First-principles data

When gaseous MoCl5(NH2) is calculated with PBE0-D3(BJ), the shortest Mo-Cl distance (centre to ligand) is 2.280 Å, the longest Mo-Cl distance (centre to ligand) is 2.303 Å, the Mo-N distance (centre to ligand) is 1.928 Å, the intrinsic atomic orbital charge on the central Mo is 1.33 e and the Bader charge on the central Mo is 2.35 e.